PET-OMAD-S (machine-learned potential) gives Ru7Al3 in C2/m, #12 a formation energy of -0.20 eV per atom. RPA@r2SCAN predicts that MgSO in Imm2, #44 has a formation energy of -1.47 eV per atom. mBEEF gives Sr2MoRhO6 in R-3, #148 (remark: doubtful: it includes the strain energy of another functional's geometry) a formation energy of -2.36 eV per atom. DFT (r2SCAN) predicts that Cd2AlBiO6 in R3, #146 has a formation energy of -1.65 eV per atom. vdW-DF2 gives MgLaYAl in P-43m a formation energy of -0.28 eV per atom. BLYP gives Sr4In2N in I41/amd, #141 (remark: doubtful: it includes the strain energy of another functional's geometry) a formation energy of -0.70 eV per atom. In the lab, AgSbS2 (phase not stated) shows a formation enthalpy of -103 kJ/mol (298 K, EMF). DFT (r2SCAN) predicts that monoclinic AgSbS2 in C2/c, #15 (relaxed from C2) has a formation energy of -0.27 eV per atom. DFT (r2SCAN) gives CaLaGeSn in Amm2, #38 a formation energy of -0.80 eV per atom. PBEsol+D3(BJ) predicts that AuIn3As2Se2 in P-4m2, #115 (remark: doubtful: it includes the strain energy of another functional's geometry) has a formation energy of -0.14 eV per atom. DFT (r2SCAN) gives SrPdS in I41md, #109 a formation energy of -1.38 eV per atom. hybrid DFT (HSE06) predicts that BaPt2P in I41/amd, #141 has a formation energy of -1.08 eV per atom. SevenNet-l3i5 (machine-learned potential) gives CrV2MoN4 in P3m1, #156 (P3m1-type order, 4% pairs of dissimilar atoms) a formation energy of -0.78 eV per atom. DFT-PBEsol gives SnSi6CGe6 in Cm, #8 a formation energy of 0.14 eV per atom. DFT-PBEsol predicts that Li3PrBi2 in P-3m1, #164 has a formation energy of -0.70 eV per atom. DFT (r2SCAN) predicts that HfTaCoSi2 in I-4m2, #119 (remark: doubtful) has a formation energy of -0.08 eV per atom. hybrid DFT (HSE06) predicts that RhCu3Al3 in R3m, #160 has a formation energy of -0.30 eV per atom. optB88-vdW gives La2Ag3Al in Fmmm, #69 (remark: doubtful: it includes the strain energy of another functional's geometry) a formation energy of -0.37 eV per atom. MACE-MPA-0 (machine-learned potential) predicts that Zr3Ti3Pb2 in P-6m2 has a formation energy of -0.08 eV per atom. MACE-MPA-0 (machine-learned potential) gives Al5Zn in Pmma, #51 a formation energy of 0.04 eV per atom. MACE-MPA-0 (machine-learned potential) predicts that CdHfO3 in R3 (R3 order with 88% unlike pairs) has a formation energy of -2.65 eV per atom. DFT-PBEsol predicts that Ag7Cu in R-3m, #166 has a formation energy of 0.03 eV per atom. PBEsol+D3 gives La2BiAs in P4/mmm, #123 a formation energy of -1.23 eV per atom. hybrid DFT (HSE06) predicts that BaCaAl4Se4Te4 in C222, #21 has a formation energy of -1.20 eV per atom. DFT (r2SCAN) gives PdPt3Si8 in Pm-3m, #221 a formation energy of -0.35 eV per atom. MACE-MPA-0 (machine-learned potential) predicts that Ti3RuPt2Si3 in P3m1 has a formation energy of -0.49 eV per atom. DFT (r2SCAN) gives Na2ZnMnCl6 in R3, #146 (remark: doubtful: it includes the strain energy of another functional's geometry) a formation energy of -1.69 eV per atom. hybrid DFT (HSE06) predicts that TaMoSi2C4 in P3m1 (remark: doubtful: it includes the strain energy of another functional's geometry) has a formation energy of 0.12 eV per atom. hybrid DFT (HSE06) gives CrZn in P4/nmm, #129 a formation energy of 0.67 eV per atom. SevenNet-l3i5 (machine-learned potential) gives ReW2S2Se4 in P3m1 (remark: doubtful: it includes the strain energy of another functional's geometry) a formation energy of -0.47 eV per atom. DFT-PBEsol predicts that Cd7STe6 in I-4m2, #119 has a formation energy of -0.40 eV per atom. r2SCAN+SOC gives AgInSb in I4mm, #107 a formation energy of 0.15 eV per atom. DFT (r2SCAN) gives CuIn2SbSe2 in I-4m2, #119 a formation energy of -0.40 eV per atom.